We ran PBE0-D3(BJ)//ωB97X-D3(BJ) on the formation of the IrF⁺/H⁻ ion pair in electron collisions with free IrHF molecules (remark: not checked against measurements; a ground state's spin is unsure) and found that its thermochemical threshold Eth(0 K) is 11.62 eV.
We ran PBE0-D3(BJ)//ωB97X-D3(BJ) on the process CHBrI₂(g) + e⁻ → CBrI₂(g) + H⁺(g) + 2e⁻ and found that its thermochemical threshold Eth(0 K) is 17.36 eV.
We ran r²SCAN-D4//ωB97X-D3(BJ) on the gas-phase dissociative ionization e⁻ + SeMeCl → SeMe⁺ + Cl + 2 e⁻ (remark: not checked against measurements) and found that its thermochemical threshold Eth(0 K) is 11.45 eV.
When the gas-phase ion-pair formation e⁻ + PO(OMe) → PO⁻ + OCH3⁺ (rearranged) + e⁻ is calculated with CCSD(T)//ωB97X-D3(BJ) (remark: not checked against measurements), the thermochemical threshold Eth(0 K) is 10.40 eV.
We ran r²SCAN-D4//ωB97X-D3(BJ) on the formation of the AsBr₂⁺/Cl⁻ ion pair in electron collisions with free AsClBr₂ molecules (remark: not checked against measurements) and found that its thermochemical threshold Eth(0 K) is 7.94 eV.
When the gas-phase dissociative electron attachment e⁻ + Ge(CH2SiMe3)Cl3 → GeCl3 + CH2SiMe3⁻ is calculated with r²SCAN-D4//ωB97X-D3(BJ) (remark: not checked against measurements), the thermochemical threshold Eth(0 K) is 2.43 eV.
We ran r²SCAN-D4//ωB97X-D3(BJ) on the gas-phase dissociative electron attachment e⁻ + SbCl2(SMe) → SbCl2 + SMe⁻ (remark: not checked against measurements) and found that its thermochemical threshold Eth(0 K) is 0.76 eV.
When the process SI₂(g) + e⁻ → SI(g) + I⁺(g) + 2e⁻ is calculated with PBE0-D3(BJ)//ωB97X-D3(BJ) (remark: not checked against measurements), the thermochemical threshold Eth(0 K) is 11.97 eV.
When the gas-phase ion-pair formation e⁻ + AlH3(NEtMe2) → AlH3⁻ + NEtMe2⁺ + e⁻ is calculated with r²SCAN-D4//ωB97X-D3(BJ) (remark: not checked against measurements), the thermochemical threshold Eth(0 K) is 8.14 eV.
When gas-phase negative ion formation via e⁻ + SbH₂(NCO) → SbH(NCO)⁻ + H is calculated with ωB97M-V//ωB97X-D3(BJ) (remark: not checked against measurements), the thermochemical threshold Eth(0 K) is 0.89 eV.
We ran B2GP-PLYP-D3(BJ)//ωB97X-D3(BJ) on dissociative ionization of gas-phase BiF₂ by electron impact to give BiF⁺ + F + 2e⁻ (remark: not checked against measurements) and found that its thermochemical threshold Eth(0 K) is 12.12 eV.
When the process InCl₂(NH₃)(g) + e⁻ → InCl(NH₃)(g) + Cl⁺(g) + 2e⁻ is calculated with B2GP-PLYP-D3(BJ)//ωB97X-D3(BJ) (remark: not checked against measurements), the thermochemical threshold Eth(0 K) is 15.08 eV.
We ran PBE0-D3(BJ)//ωB97X-D3(BJ) on the gas-phase dissociative ionization e⁻ + AsOI2 → AsI2⁺ + O + 2 e⁻ (remark: not checked against measurements) and found that its thermochemical threshold Eth(0 K) is 11.44 eV.
We ran CCSD(T)//ωB97X-D3(BJ) on gas-phase negative ion formation via e⁻ + SiHFClI → SiHFI⁻ + Cl (remark: not checked against measurements) and found that its thermochemical threshold Eth(0 K) is 2.36 eV.
When gas-phase negative ion formation via e⁻ + Si₂HCl₅ → SiHCl₂SiCl₂⁻ + Cl (parent molecule: pentachlorodisilane) is calculated with PBE0-D3(BJ)//ωB97X-D3(BJ) (remark: not checked against measurements), the thermochemical threshold Eth(0 K) is 1.62 eV.
When the gas-phase dissociative electron attachment e⁻ + Ta(NEt)Br3 → Ta(NEt)Br2⁻ + Br is calculated with PBE0-D3(BJ)//ωB97X-D3(BJ) (remark: not checked against measurements; a ground state's spin is unsure), the thermochemical threshold Eth(0 K) is 2.86 eV.